Simulation summary

formula, space group, case, method, remark, result
amorphous Al2O3, -, "one H2O molecule, at one cell's bottleneck, centred 1.7 Å from the nearest atom of the undisturbed glass, closest contact H to O 1.87 Å, at the transition state", r²SCAN+rVV10, "a learned potential made the glass; for the intact gas, which may also react with the glass; the gas reacts beyond the saddle; a lower path may be missing", harmonic wavenumber of the guest with the glass held still (7th highest mode) 400 cm-1; harmonic wavenumber of the guest with the glass held still (8th highest mode) 340 cm-1
the gas-phase dissociation GaMe(NHtBu)⁺ → GaMe + NHtBu⁺ (rearranged), -, -, ωB97M-V//ωB97X-D3(BJ), not checked against measurements, dissociation energy at 0 K 0.89 eV
clean Cu(111), -, "reaction Ta(NMe2)5 → C10H29N5Ta* + H* (by C-H scission; Ta(NMe2)5 = pentakis(dimethylamido)tantalum) at a full inhibitor layer of acetylacetone (enol) (bound by Hacac → C5H7O2* + ½ H2; 2.7 per nm²), less one molecule per cell,, at a gas pressure of 10 Pa, in a 1.48 nm² simulation cell", transition-state theory on optB88-vdW//r²SCAN+rVV10, "not checked against measurements; an unconfirmed saddle; the inhibitors move aside, over an unknown barrier; with estimated vibrations", Arrhenius activation energy of the reaction from the adsorbed state (250 °C) 0.48 eV; log10 of the rate constant of the reaction from the adsorbed state in s⁻¹ (250 °C) 9.5; log10 of the reaction probability per collision (250 °C) -0.2
the gas-phase dissociative ionization e⁻ + AlMe2(NEtMe) → AlMe(NEtMe)⁺ + CH3 + 2 e⁻, -, -, B2GP-PLYP-D3(BJ)//ωB97X-D3(BJ), not checked against measurements, thermochemical threshold energy at 0 K 9.38 eV
a free-standing (101) film of 8 cation layers cut from polar orthorhombic (Pca21) ZrO2, -, "polar axis c, with 4 H2O taken up on each face and 1 × (H⁺ taken off on the positive face and H⁺ added on the negative face) per 37 Å² cell", LDA on r²SCAN+rVV10 geometries, not checked against measurements, "surface energy (mean of both faces, relative to the crystal and free H2O at 0 K) -1.0 J/m²; energy relative to the bulk monoclinic (P21/c) phase and free H2O at 0 K -255.9 meV per cation; energy of the crystal that it was cut from relative to the bulk monoclinic (P21/c) phase 40.1 meV per cation; energy change from the bare film (per cell, taking up H2O, negative if favorable) -14.099 eV"
a-InGaZnO4 at a low density of 5.24 g/cm³, -, "Ga atom (bonded to 4 O; 2.79 Å from the defect) at an O vacancy (charge +2; the missing O was bonded to 1 In, 1 Ga and 1 Zn; nearest metals In at 2.2 Å, Zn at 2.7 Å, Ga at 2.8 Å, Zn at 3.0 Å and Zn at 3.2 Å)", HSE06 on r²SCAN geometries, such values missed their lab check; a learned potential made the glass, quadrupole coupling C_Q of ⁷¹Ga 30.1 MHz
NiSi, "Pnma, #62", "self-supporting film (orientation (001), thickness 0.84 nm), 12 atomic planes, both surfaces ending in Si 0.59 Å above the adjacent Ni plane as cut, ordered Cl overlayer adsorbed on the upper surface at 5.9 atoms nm⁻², current in the [010] direction at 300 K, from atomic-sphere projections", r2SCAN, -, "share of the ballistic conductance (layer 12 from the top, Si) 5.6 %"
S_O at the 180° (21-30) domain wall in wurtzite ZnO, -, "stepped IDB* (a kink each 2½ cells), propagating through movement of those kinks, net defect charge 0, one defect in each 89 Å² of wall", HSE06 on r²SCAN+rVV10 geometries, not checked against measurements, binding energy to the wall (positive if they attract) 0.016 eV; size of its energy difference between the two domains 0.001 eV
[Cr(H2O)6]3+ in water, -, S = 3/2 state in an octahedral environment, ωB97M-V/SMD//B3LYP-D4 with no outer waters, -, intrinsic atomic orbital charge on Cr 1.64 e; mean intrinsic atomic orbital charge per water ligand 0.23 e; intrinsic atomic orbital charge on the most positive H 0.457 e; spin population on Cr 2.94
sellaite (MgF2), -, Sb(Mg) defect, r2SCAN, -, Bader charge of the Sb atom (defect charge -3) -0.58 e
one Hf atom on defect-free freestanding single-layer GaS, -, -, RPBE on r²SCAN+rVV10 geometries, "the same calculation in r2SCAN+rVV10 missed its lab check; may not be converged; the highest hop lies on one face, not in the crossing", energy relative to the free atom (at the transition state for passing through) -0.50 eV
fcc Ir Σ3 (112)[1-10] symmetric tilt grain boundary, -, -, RPBE, not checked against measurements, work of separation 4.06 J/m²
the reaction Ru(Me-amd)(CO)2* → Ru(CO)2* + Me-amd* on Ru(10-15), -, "Me-amd: N,N'-dimethylacetamidinate", r²SCAN+rVV10//rev-vdW-DF2, the same calculation in rev-vdW-DF2 missed its lab check, activation barrier from the adsorbed reactant 0.24 eV
appearance of Br⁺ from gaseous TeHBr under electron impact (co-products: TeH + 2 e⁻), -, -, CCSD(T)//ωB97X-D3(BJ), not checked against measurements, thermochemical threshold energy at 0 K 13.65 eV
Gd-substituted polar orthorhombic Hf0.5Zr0.5O2 with Gd on 18.8% of cation sites and 4.69% of the O sites vacant to compensate it, -, "zero external stress, random alloy modelled by one Hf13Zr13Gd6O61 SQS", r²SCAN+rVV10, the polar phase is strongly distorted; a more distorted form of the stress-free polar phase is lower, mean Bader charge of Gd 2.20 e; mean Bader charge of Hf 2.72 e; mean Bader charge of Zr 2.67 e; mean Bader charge of O -1.37 e
Si(100)-(2×1):H with one H per dimer atom, -, "reaction Si-H* + Hf(NEtMe)4 → Si-Hf(NEtMe)3* + HNEtMe (Hf(NEtMe)4 = tetrakis(ethylmethylamido)hafnium), at a gas pressure of 10 Pa, in a 1.18 nm² simulation cell", transition-state theory on HSE06-D3(BJ)//r²SCAN+rVV10, r2SCAN+rVV10 missed its lab check on sticking probabilities; crowded by its periodic images, "log10 of the net rate per site in s⁻¹, ignoring competing reactions (150 °C) 1.0; log10 of the net rate per site in s⁻¹, ignoring competing reactions (250 °C) 0.0; log10 of the net rate per site in s⁻¹, ignoring competing reactions (350 °C) -0.7; log10 of the net rate per site in s⁻¹, ignoring competing reactions (450 °C) -1.3"
Al-substituted polar orthorhombic HfO2 with Al on 6.25% of cation sites and 1.56% of the O sites vacant to compensate it, -, "in-plane cell vectors of the polar phase's (001) plane scaled by -3% biaxial strain, own orientation of lowest energy, one special quasi-random Hf30Al2O63 cell", PBEsol, not checked against measurements, shortest edge of the pseudocubic cell 4.848 Å; middle edge of the pseudocubic cell 5.062 Å; longest edge of the pseudocubic cell 5.273 Å
F-43m InP containing 3.1×10²⁰ cm⁻³ of C_P defects (1.56% of P sites), -, "periodic doping, neutral charge state, lattice vectors held at pristine r2SCAN+rVV10 values, SOC off", TASK on r²SCAN geometries, the same calculation in HSE06 missed its lab check, calculated change in the band gap (undoped host with as many holes in jellium) 0.007 eV; rise of the absorption edge (undoped host with as many holes in jellium) 0.220 eV; optical effective mass (undoped host with as many holes in jellium) 0.488 m_e; unscreened plasma energy (undoped host with as many holes in jellium) 0.931 eV
an O vacancy near the interface of amorphous SiO2 on amorphous InGaZnO4, -, "1.2 Å into the amorphous InGaZnO4 from interface 2, total charge +1, reaction: H in the O vacancy → the vacancy + H on a nearby anion", r²SCAN + harmonic transition-state theory, one path at one site in one model; only H's modes are counted; no tunnelling; not checked against measurements, "kinetic isotope effect on the forward rate, hydrogen over deuterium (at 125 °C) 1.8; kinetic isotope effect on the forward rate, hydrogen over deuterium (at 400 °C) 1.5"
bare (100) face of TiN, -, "reaction Mo(cht)(CO)3 → C10H7MoO3* + H* (by C-H scission, on the surface's metal atoms; Mo(cht)(CO)3 = tricarbonyl(cycloheptatriene)molybdenum), 1.16 nm² of surface per supercell", optB88-vdW//r²SCAN+rVV10, r2SCAN+rVV10 missed its lab check on barriers; the adsorbed molecule has a nearly broken bond, activation barrier (from the adsorbed state) 1.64 eV
Cu2O(100) with 5.6×10¹⁴ cm⁻² bridging OH (copper native oxide model), -, "reaction Ru(EtCp)2 → C14H17Ru* + H* (by C-H scission, and then H2O leaves to the gas; Ru(EtCp)2 = bis(ethylcyclopentadienyl)ruthenium) at a full inhibitor layer of aniline (bound by aniline + OH* → C6H6N* + H2O; 4.2 per nm²), less one molecule per cell,, at a gas pressure of 10 Pa, in a 1.43 nm² simulation cell", transition-state theory on r²SCAN+rVV10, not checked against measurements; an unconfirmed saddle; with estimated vibrations, "log10 of the net rate per site in s⁻¹, ignoring competing reactions (150 °C) -13.6; log10 of the net rate per site in s⁻¹, ignoring competing reactions (250 °C) -10.4; log10 of the net rate per site in s⁻¹, ignoring competing reactions (350 °C) -8.3"
α-quartz SiO2(0001) with 9.7 geminal silanols per nm², -, "etch step (*O)SiF3 + HF(g) → *OH + SiF4(g) (HF breaking the last Si-O back bond, with a neighbouring group of the surface as the proton's relay; once the site has reacted with 1 HF), 1.44 nm² cell", transition-state theory on ωB97M-V//r²SCAN+rVV10, r2SCAN+rVV10 missed its lab check on barriers; a higher saddle may lie on the way, "log10 of the rate of crossing the barrier in s⁻¹ (from the gas at 1 Torr, per free site, 25 °C) -7.8; log10 of the rate of crossing the barrier in s⁻¹ (from the gas at 1 Torr, per free site, 250 °C) -4.0; log10 of the rate of crossing the barrier in s⁻¹ (from the gas at 1 Torr, per free site, 600 °C) -1.9; log10 of the rate constant of crossing the barrier in s⁻¹ (from the adsorbed state, 25 °C) -5.4; log10 of the rate constant of crossing the barrier in s⁻¹ (from the adsorbed state, 250 °C) 1.8; log10 of the rate constant of crossing the barrier in s⁻¹ (from the adsorbed state, 600 °C) 5.6"
the gas-phase dissociation SiO(OH) → Si(OH) + O, -, -, r²SCAN-D4//ωB97X-D3(BJ), not checked against measurements, bond dissociation energy at 0 K 5.91 eV
a Si vacancy near the interface of Si3N4 on Si(001), -, "1.1 Å into the Si from interface 2, at a site bonded to 2 N + 2 Si", r2SCAN, one site in one model; includes a wider rearrangement of the stack; the same calculation in HSE06 missed its lab check, transition level above valence band of Si (+2/-1) 0.37 eV; transition level above valence band of Si (-1/-2) 0.63 eV
amorphous In-Ga-Zn-O (In:Ga:Zn = 3:1:2), -, "Zn atom (bonded to 5 O; to 3 O without the defect; 2.31 Å from the defect) at interstitial H (charge +1; as a hydroxyl; nearest metals Zn at 2.3 Å, Zn at 2.3 Å, In at 2.6 Å, In at 2.9 Å and In at 3.0 Å)", LAK on r²SCAN geometries, such values missed their lab check; a learned potential made the glass, quadrupole coupling C_Q of ⁶⁷Zn 31.7 MHz
amorphous HfO2 with 6.7 OH/nm², -, "reaction C3H7Cl2Si* + H* → C3H8 + Cl2Si* at a full inhibitor layer of trichloro(propyl)silane (bound by Si(nPr)Cl3 + H* → SiC3H7Cl2* + HCl; 2.5 per nm²), 1.19 nm² of surface per supercell", transition-state theory on HSE06-D3(BJ)//r²SCAN+rVV10, r2SCAN+rVV10 missed its lab check on layers' densities and losses; a lower path may exist; one patch of a glass that a learned potential made; with estimated vibrations, log10 of the rate constant of the forward reaction in s⁻¹ (250 °C) -11.0
N-for-O substitution in amorphous In-Ga oxide with 3 In to every 1 Ga, -, "relative to half a molecule each of N2 and O2, electron chemical potential at the CBM, O site originally bonded to In at 2.14, 2.19 and 2.28 Å", HISS, "a learned potential made the glass; not checked against measurements, and a related check on crystals missed; a single hole may be bound too weakly; one site in one model", formation energy (charge 0) 4.82 eV
an extra B atom in amorphous WN, -, "relaxed from the largest voids, mean over sites", r2SCAN, this method missed its lab check; a learned potential made the glass; the glass settled further at some sites; single hops understate the barrier to diffusion, barrier of the easiest single hop 1.51 eV; solution energy at the easiest hop's saddle (against bulk B) 1.59 eV
iron on the lithium sublattice at the 180-degree (11-20) domain wall in R3c-phase LiNbO3, -, "Y-type domain wall, defect charge +2, position (0.25, 0.25, 0.25) referred to the paraelectric parent's rhombohedral cell, one defect per 82 Å² in the wall plane", r²SCAN+rVV10, "not checked against measurements; uncorrected for its images' field, which can attract the wall", barrier for the wall to step through the defect (easier direction) 0.723 eV; barrier for the wall to step through the defect (harder direction) 0.792 eV; highest overall climb for the wall to pass the defect (easier direction) 0.800 eV; highest overall climb for the wall to pass the defect (harder direction) 0.829 eV
"(Ca, V)-codoped w-AlN with Ca on 8.33% and V on 4.17% of cation sites", -, "cell and ions relaxed to zero stress, one Al42Ca4V2N48 SQS cell, single ferroelectric domain", r2SCAN, not checked against measurements, "piezoelectric constant e33 1.53 C/m²; piezoelectric constant e31 -0.54 C/m²; piezoelectric constant e15 -0.29 C/m²; piezoelectric constant e31,f of a clamped film -1.11 C/m²"
amorphous In-Ga-Zn-O (In:Ga:Zn = 1:1:2), -, "Zn atom (with a share of the trapped electrons; neighbours O at 1.96, 1.99 and 2.48 Å; nearest metal Zn at 2.40 Å; 1.63 Å from the defect) at an O vacancy (charge 0; the missing O was bonded to 1 In, 1 Ga and 2 Zn; nearest metals Zn at 1.6 Å, Zn at 1.7 Å, In at 2.1 Å, Ga at 2.9 Å and Ga at 3.7 Å)", r²SCAN ΔSCF, not checked against measurements; a learned potential made the glass; includes a lasting rearrangement of the glass, core-level Zn 2p binding-energy shift (relative to its element's mean in the defect-free film) 0.14 eV
planar-constrained hexagonal h-GaN with 2.08% of the cations replaced by Li and 4.17% by Zr, -, "zero external stress, random alloy modelled by one Ga45Zr2LiN48 SQS", r²SCAN+rVV10, not checked against measurements, energy relative to the wurtzite phase 411.5 meV per formula unit